BaCu (P6_3/mmc); rev-vdW-DF2; ρ_calc 4.83 g/cc; formation energy with respect to competing phases -42 meV atom⁻¹; density of states at the Fermi level 0.53 per eV per atom